Simulation summary

## dissociation of adsorbed SiH3CH3 into adsorbed SiH2CH3 and H on the Cl-covered, Si-terminated NiSi2(111) surface (9.5 Cl nm⁻²), supercell area of 1.15 nm²
optB88-vdW//rev-vdW-DF2 results
remark: the same calculation in rev-vdW-DF2 missed its lab check on clean surfaces' barriers; the surface itself rearranges; the layer rearranges into a higher form than its reference, and a lower one may exist; it binds differently on the clean surface
energy of the transition state less that on the clean surface, both relative to the gas: 0.98 eV

## wurtzite ZnO with Ca on 25% of the cation sites, (0001) film at -2% biaxial strain, one quasi-random Zn36Ca12O48 cell
r²SCAN+rVV10 results
mean Born effective charge of Zn (perpendicular to c): 2.02 e
mean Born effective charge of Zn (along c): 2.07 e
mean Born effective charge of Ca (perpendicular to c): 2.27 e
mean Born effective charge of Ca (along c): 2.33 e
mean Born effective charge of O (perpendicular to c): -2.08 e
mean Born effective charge of O (along c): -2.14 e

## Si(110), with one H on each top Si atom, ordered monolayer of the alkene C12H7F17 (Si-H* + R-CH=CH2 → Si-CH2CH2R*, R = 1H,1H,2H,2H-perfluorodecyl), 2.39 molecules per nm², 1 per cell
optB88-vdW on rev-vdW-DF2 geometries results
remark: this kind of calculation missed its lab check; such changes were mostly too negative
change in work function on coating (the step in the vacuum level, with no band bending): -0.24 eV

## the gas-phase dissociation CrO2H(NMe2)⁺ (rearranged) → Cr(O)H(NMe2) + O⁺
ωB97M-V//ωB97X-D3(BJ) results
remark: not checked against measurements; unsure, as CCSD(T) disagrees; the double hybrid and the other functionals disagree; spin-contaminated
dissociation energy at 0 K: 12.04 eV

## amorphous In-Ga oxide (In:Ga = 1:5), O atom (neighbours Ga at 1.82 Å (which has 4 O), Ga at 1.85 Å (3 O), In at 2.35 Å (5 O); 3.48 Å from the defect) at an O vacancy with one H 3.1 Å away (charge 0; as a hydroxyl; the missing O was bonded to 1 In and 2 Ga; the metals nearest to the vacant site are Ga at 1.5 Å, Ga at 1.5 Å, Ga at 3.0 Å, In at 3.0 Å and In at 3.4 Å)
LAK on r²SCAN geometries results
remark: a learned potential made the glass; this form is never the stable one in HSE06
net s spin on the atom (in its PAW sphere): 0.006 electrons
net p spin on the atom (in its PAW sphere): 0.058 electrons

## hexagonal La2O3 in P-3m1, Co on La's site, net spin 3 μB at charge -1 and 2 μB at charge -2, in a metastable form at charge -1
DFT (r2SCAN) results
remark: it has rearranged away from the named sites; such energies were too low in their lab check
vertical emission energy if radiative (electron capture at charge -1): 0.58 eV
vertical photoionization energy (electron release from charge -2): 2.58 eV

## TaN in P-62m, Pd migration by the interstitial mechanism
DFT (r2SCAN) results
Bader charge of Pd (at the transition state): -0.43 e
magnetic moment of Pd (at the transition state): 0 μB
relaxation volume (at the transition state): 20.6 Å³
shortest Pd-N distance (at the transition state): 1.96 Å
shortest Pd-Ta distance (at the transition state): 2.18 Å

## alpha-Ge, Al–N defect pair (Al(Ge)–N(Ge)), at the measured lattice, charge -1, spin 1/2, about Cs symmetry, nucleus: Ge with 4 Ge at 2.45 Å, 6.2 Å from the atom with the most spin, mean of 2 alike
hybrid DFT (HSE06) results
remark: this charge is never the stable one; the isotropic part lacks core polarization
isotropic ⁷³Ge hyperfine coupling a: -9.56 MHz
axial ⁷³Ge hyperfine coupling b (A∥ = a + 2b): -1.08 MHz

## fluorinated cubic bixbyite Y2O3(111) (initial bridging F density 3.1 nm⁻²) at an adsorbed HF coverage of 1.0 nm⁻², reaction HF(g) → HF(surface, split or whole), 1.94 nm² supercell
HSE06//r²SCAN+rVV10 results
remark: not checked against measurements
mean reaction energy (from zero up to this coverage): -2.20 eV
mean reaction energy (from 0.5 per nm² up to this coverage): -2.32 eV

## bare RuAl(110) surface, ordered monolayer of the thiol C8H18S (R-SH → RS* + ½ H2, R = octyl), Γ = 5.32 molecules nm⁻², 2/cell
r²SCAN+rVV10 on rev-vdW-DF2 geometries results
remark: this kind of calculation missed its lab check; r2SCAN+rVV10's magnetism here may be an artefact; such changes were mostly too negative
change in work function on coating: -1.43 eV

## gas-phase dissociation Co(C2Me2)(CO)2(NO) → Co(C2Me2)(CO)2 + NO, C2Me2: 2-butyne
r²SCAN-D4//ωB97X-D3(BJ) results
remark: not checked against measurements
bond dissociation energy at 0 K: 1.69 eV

## RP-phase Sr4Zr3O10, P21/c phase under -2% (001) epitaxial strain, Ruddlesden-Popper aristotype axes chosen so that a ≤ b
DFT (LDA) results
remark: the same calculation in r2SCAN+rVV10 missed its lab check; the Ruddlesden-Popper cell can't hold tilts that may lower it; r2SCAN+rVV10 missed a lab check of how strain shifts anatase's soft mode
soft-mode frequency along a: 80 cm-1
soft-mode frequency along b: 80 cm-1
soft-mode frequency along c: 113 cm-1
soft-mode share of the ionic permittivity along a: 0.10
soft-mode share of the ionic permittivity along b: 0.10
soft-mode share of the ionic permittivity along c: 0.11